Computed values

crystal  space group  functional  formation energy [eV per atom]
Ag2 Au1 Cu4 In2  C2/m  DFT-PBEsol  0.0